CaC2-type LuC2 [I4/mmm, tetragonal] by r2SCAN → nearest neighbours (C–C) 1.30 Å, nearest neighbours (Lu–C) 2.36 Å
La2MnRh4Ge3 (lanthanum manganese rhodium germanide) [P-4m2, tetragonal] by r2SCAN → nearest neighbours (Rh–Ge) 2.49 Å, nearest neighbours (Mn–Rh) 2.52 Å, nearest neighbours (La–Rh) 3.23 Å
Ru2La2Si2C [C2/m, monoclinic] by r2SCAN → nearest neighbours (Ru–C) 1.89 Å, nearest neighbours (Ru–Si) 2.38 Å, nearest neighbours (La–C) 2.79 Å
Au4InSn2Sb [I4/mmm] by r2SCAN → nearest neighbours (Au–In) 2.79 Å, nearest neighbours (Au–Sn) 2.84 Å, nearest neighbours (Au–Sb) 2.85 Å
Y2FeRhAl4 [Amm2] by r2SCAN → nearest neighbours (Fe–Al) 2.54 Å, nearest neighbours (Rh–Al) 2.55 Å, nearest neighbours (Y–Rh) 2.85 Å, nearest neighbours (Y–Fe) 2.86 Å
Ca3Pt5Ga6 [Pmmn] by r2SCAN → nearest neighbours (Pt–Ga) 2.54 Å, nearest neighbours (Ca–Ga) 2.97 Å, nearest neighbours (Ca–Pt) 2.98 Å
NbSn intermetallic [P213, cubic] by r2SCAN → nearest neighbours (Nb–Sn) 2.76 Å
UIrB3 [P63/mmc] by r2SCAN → nearest neighbours (B–B) 1.74 Å, nearest neighbours (Ir–B) 2.31 Å, nearest neighbours (U–B) 2.55 Å
YbNa3Si2O7 [P63/m, hexagonal] by r2SCAN → nearest neighbours (Si–O) 1.62 Å, nearest neighbours (Yb–O) 2.20 Å, nearest neighbours (Na–O) 2.25 Å
Sr3Nd2UAs6 [C2/m] by r²SCAN+rVV10 → nearest neighbours (U–As) 2.79 Å, nearest neighbours (Nd–As) 3.00 Å, nearest neighbours (Sr–As) 3.10 Å
Y4GaSe3 (yttrium gallium selenide) [Pm-3m, cubic] by r2SCAN → nearest neighbours (Y–Ga) 2.90 Å, nearest neighbours (Y–Se) 2.90 Å
Ru2Sn13 intermetallic [P-1, triclinic] by r2SCAN → nearest neighbours (Ru–Sn) 2.60 Å, nearest neighbours (Sn–Sn) 2.92 Å
Zr3Ti2Si3 (zirconium titanium silicide) [P63/mcm, hexagonal] by r2SCAN → nearest neighbours (Ti–Ti) 2.67 Å, nearest neighbours (Zr–Si) 2.71 Å
MgPd5Zn6 intermetallic [Immm, orthorhombic] by r2SCAN → nearest neighbours (Pd–Zn) 2.58 Å, nearest neighbours (Mg–Pd) 2.73 Å
TlMnPaSe4 [P21/m] by r²SCAN+rVV10 → nearest neighbours (Mn–Se) 2.43 Å, nearest neighbours (Pa–Se) 2.79 Å, nearest neighbours (Tl–Se) 3.09 Å
LaNiAu intermetallic [P21/c, monoclinic] by r2SCAN → nearest neighbours (Ni–Ni) 2.40 Å, nearest neighbours (Ni–Au) 2.61 Å, nearest neighbours (La–Ni) 2.88 Å
CuInGa [P42/mmc] by r2SCAN → nearest neighbours (Cu–Ga) 2.62 Å, nearest neighbours (Cu–In) 2.62 Å
ScCr2Ga4 intermetallic [I4/mmm, tetragonal] by r2SCAN → nearest neighbours (Cr–Cr) 2.57 Å, nearest neighbours (Ga–Ga) 2.60 Å, nearest neighbours (Sc–Ga) 2.80 Å
CrPd2Pt5 intermetallic [I4/mmm, tetragonal] by r2SCAN → nearest neighbours (Cr–Pt) 2.73 Å, nearest neighbours (Pt–Pt) 2.73 Å, nearest neighbours (Pd–Pd) 2.77 Å
Sc2ZrAl6 intermetallic [P6/mmm, hexagonal] by r2SCAN → nearest neighbours (Al–Al) 2.56 Å, nearest neighbours (Sc–Al) 3.02 Å, nearest neighbours (Zr–Al) 3.02 Å
ZrTiTaNb [F-43m] by r2SCAN → nearest neighbours (Ti–Ta) 2.92 Å, nearest neighbours (Zr–Nb) 2.92 Å, nearest neighbours (Zr–Ti) 2.92 Å
Mn2WAl intermetallic [P4/mmm, tetragonal] by r2SCAN → nearest neighbours (Mn–Al) 2.60 Å, nearest neighbours (Mn–W) 2.60 Å
Cs8O3Br2 [C2/m] by r²SCAN+rVV10 → nearest neighbours (Cs–O) 2.78 Å, nearest neighbours (Cs–Br) 3.58 Å
BaAu2Sn intermetallic [R-3m, rhombohedral] by r2SCAN → nearest neighbours (Au–Sn) 2.84 Å, nearest neighbours (Ba–Au) 3.48 Å